a-Ta2O5 (4.7 OH/nm²), Cl atom (bonded to Ta of the surface; accepting an H bond from O) of reacted HCl (split into Cl (on Ta) and H (on O)), adsorption density 0.79 nm⁻² by r²SCAN on r²SCAN+rVV10 geometries (remark: one small patch, and a learned potential made the glass; the surface is metastable, as it has a lower form; other products may be lower) => net Bader charge of the chlorine atom in the ground state -0.69 e, Bader charge on core-ionised Cl, counting the hole's positive charge 0.05 e, ΔN_Bader of the adsorbate (core-hole state minus ground state, overestimates charge transfer) 0.26
tantalum nitride (TaN) in P-6m2, cleavage along a (10-10) plane doped with Cl at N sites, WC-type structure, 2.95 Cl per nm² or 1 per 4 primitive cells of the plane, neutral cell, cut between atomic planes 1.70 Å apart, with N outermost on one side and Ta on the other, with Cl in the crystal before cleaving by DFT-r2SCAN (remark: r2SCAN probably overstates the clean faces' magnetism) => Cl Bader charge -1.05 e, d_min(Cl-Ta) 2.337 Å, dilation normal to the plane of the sheet 0.14 Å